When complex of one oxygen vacancy and 2 fluorine atoms near the a-HfO2/a-InGaZnO4 interface (depth in a-InGaZnO4 = 0.8 Å, relative to interface 1) is calculated with r²SCAN (remark: one site in one model; includes a wider rearrangement of the stack; not checked against measurements), the −ΔE for the capture of 2 free F atoms, with q = 0 before and after capture is 10.52 eV.

When the N adatom on Al/Ni-terminated NiAl(110) at an initial O coverage of 10.7 nm⁻² (slab area 0.94 × 10⁻¹⁴ cm² per cell) is calculated with rev-vdW-DF2 (remark: the surface itself rearranges), the net adsorbate charge (Bader partitioning of the electron density) is -1.95 e, the change in work function due to adsorption is -0.04 eV and the maximum harmonic vibrational wavenumber of the adsorbate is 671 cm^-1.

When Mg-doped polar orthorhombic HfO2 (Pca2₁) with Mg on 3.12% of cation sites and charge-compensating vacancies on 1.56% of O sites (in-plane lattice fixed to the polar phase's (001) plane at +3% biaxial strain, most stable orientation of this phase, one Hf31MgO63 special quasirandom structure) is calculated with DFT-LDA (remark: not checked against measurements), the theoretical band-gap energy (counting any defect levels) is 3.76 eV.

We ran RPBE//rev-vdW-DF2 on the elementary step CCHC(CHC)CHC* + * → CCHCCHC* + CHC* on Co(0001) and found that its activation energy from the adsorbed reactant is 1.16 eV.

We ran rev-vdW-DF2//r2SCAN+rVV10 on an inhibitor layer of pyrrole (bound by pyrrole → C4H4N* + H*, opening a bond of the surface) on amorphous Si3N4 with 4.3 NH2 and 4.3 NH per 100 Å² of surface (1.16 nm² of surface per supercell) (remark: r2SCAN+rVV10 missed its lab check on layers' densities and losses; one more molecule would fit; one patch of a glass that a learned potential made; sensitive to the site; the slab has a lower form; this layer may not form) and found that its mean reaction energy of the molecules added between 0.9 and 1.7 per nm² is -0.98 eV and its mean reaction energy of the molecules added between 1.7 and 2.6 per nm² is 0.01 eV.

We ran r2SCAN with half a core hole on an O atom (of a hydroxyl; neighbours Ga at 1.96 Å (which has 4 O), In at 2.28 Å (5 O), In at 2.35 Å (5 O); H at 0.972 Å; 0.97 Å from the defect) at interstitial H (charge +1; as a hydroxyl; nearest metals Ga at 2.4 Å, In at 2.7 Å, In at 2.7 Å, Ga at 2.9 Å and Ga at 3.1 Å) in amorphous In-Ga-Zn oxide (In:Ga:Zn = 4:1:1) (1 eV broadening, energy scale calibrated to ZnO's measured peak) (remark: such values missed their lab check; a learned potential made the glass) and found that its O K-edge absorption onset at a cross section of 0.25 Mb is 534.26 eV, its centroid energy of the O K-edge absorption spectrum between 528 and 548 eV is 539.97 eV, its O K-edge XANES peak energy (peak 1 of 3) is 537.1 eV, its absorption peak position E_peak at the O K edge (peak 2 of 3) is 539.7 eV and its energy of the 3rd of 3 absorption maxima at the oxygen K edge is 546.9 eV.

When a junction of two bcc Mo(110) electrodes separated by B at 3.6 atoms per nm² (bottom-up layer sequence, 0° between close-packed rows) is calculated with r²SCAN (remark: an idealized interface), the mean Bader net charge q of the B atoms in the interfacial layer is -0.74 e and the closest B-Mo approach is 2.21 Å.

When MoCl5 adsorbed on a full inhibitor layer of (dimethylamino)dimethyl(octyl)silane (bound by SiMe2(nOct)(NMe2) → SiC11H26N* + CH3*; 1.3 per nm²) on bare tungsten(110) (1.48 nm² of surface per supercell) is calculated with transition-state theory on optB88-vdW//r2SCAN+rVV10 (remark: not checked against measurements; the inhibitors move aside, over an unknown barrier; with estimated vibrations), the Arrhenius parameter E_a of molecular desorption at 400 °C is 5.26 eV, the log10[k_des,mol (s⁻¹)] at 250 °C is -32.0, the log10[k_des,mol (s⁻¹)] at 400 °C is -20.7 and the log10[k_des,mol (s⁻¹)] at 550 °C is -13.6.

When single Ca atom on free-standing monolayer 1H-MoS2 with a V_MoS6 vacancy complex (one Mo and its six S neighbours missing) is calculated with RPBE on r2SCAN+rVV10 geometries (remark: the same calculation in r2SCAN+rVV10 missed its lab check; the empty opening is metastable), the binding energy at the global-minimum site with respect to the free atom, positive if bound is 4.64 eV, the E_TS (through-sheet penetration, free atom = 0) is -3.80 eV, the energy at the most stable site relative to an adatom on the pristine sheet is -3.89 eV and the energy of the penetration transition state referenced to the adatom on the pristine sheet is -3.05 eV.

When the CsCl-type IrAl Σ3 (552)/(112)[1-10] asymmetric tilt boundary is calculated with r²SCAN (remark: not checked against measurements), the excess energy of the grain boundary per unit area is 1.478 J/m2 and the ΔV/A is 0.43 Å.

We ran rev-vdW-DF2//r2SCAN+rVV10 on the reaction O-H* + MoCl5 → O-MoCl4* + HCl at a full inhibitor layer of dichlorodimethylsilane (bound by SiMe2Cl2 + H* → SiC2H6Cl* + HCl; 2.8 per nm²) on amorphous SiO2 with 4.1 OH per 100 Å² of surface (1.45 nm² of surface per supercell) (remark: not checked against measurements; one patch of a glass that a learned potential made; the slab has a lower form) and found that its TS energy relative to separated reactants is 0.89 eV, its transition-state energy relative to the adsorbed state is 1.35 eV, its transition-state energy difference between the inhibited and uninhibited surfaces (inhibited − uninhibited, each at its best site) is 1.20 eV, its final-state energy with products adsorbed, relative to reactants at infinite separation is 0.52 eV and its overall energy change of reaction from isolated reactants to isolated products is 0.28 eV.

We ran r2SCAN-D4//ωB97X-D3(BJ) on the gas-phase dissociative ionization e⁻ + RhMe3 → RhMe2 + CH3⁺ + 2 e⁻ (remark: not checked against measurements) and found that its thermochemical threshold at 0 K is 12.60 eV.

When interstitial He at the 1/2⟨110⟩ 60° dislocation in Rh in Fm-3m (Burgers vector 1/2⟨110⟩, line along ⟨110⟩, glide plane (111), one defect per 8.0 Å of line) is calculated with GGA-PBEsol, the He nearest-neighbour distance at the dislocation core is 1.78 Å, the Löwdin atomic charge of He at the dislocation core is 0.15 e, the distance from the dislocation core center to the most stable site is 4.2 Å and the excess Voronoi volume of the lowest-energy site, evaluated in the undecorated dislocation core is 3.5 %.

We ran r²SCAN on interstitial Fe at the 90° Shockley partial in Si in Fd-3m (Burgers vector 1/6⟨112⟩, line along ⟨110⟩, glide plane (111), core structure: glide set, with the double-period reconstruction, one defect per 15.4 Å of line) and found that its distance between Fe and its closest neighboring atom at the core, charge +1 is 2.36 Å, its Löwdin Q(Fe), core site, charge state +1 is 0.76 e, its Hirshfeld μ(Fe), core site, charge state +1 is 2.42 Bohr magnetons, its distance from the dislocation core center to the most stable site, q = +1 is 4.8 Å and its excess Voronoi cell volume in the defect-free core at its preferred segregation site (charge state +1) is -3.6 %.

When a C atom (in C2H6ClSi; bonded to 3 H and Si; one of 2 alike) of reacted SiMe3Cl (split into C2H6ClSi (on Ga and N) and CH3 (on Ga)) on bare GaN (10-10) substrate (areal coverage of 1.01 per square nanometer) is calculated with r2SCAN ΔSCF on r2SCAN+rVV10 geometries (remark: not checked against measurements; other products may be lower), the ΔBE(C 1s) vs. C bonded to 3 H and 1 Si in Me3SiCl(g) is -0.79 eV, the initial-state part of the C 1s shift (relative to C bonded to 3 H and Si in gaseous SiMe3Cl) is 0.59 eV and the final-state (screening) part of the C 1s shift (relative to C bonded to 3 H and Si in gaseous SiMe3Cl) is -1.38 eV.

We ran r2SCAN-D4//ωB97X-D3(BJ) on gaseous SnCp2 (name: bis(cyclopentadienyl)tin) (remark: not checked against measurements) and found that its IP_vert is 7.52 eV, its adiabatic IP (cation undergoes rearrangement) is 7.22 eV, its adiabatic electron affinity (anion optimises to a rearranged structure) is 0.47 eV and its vertical detachment energy of the rearranged anion is 1.50 eV.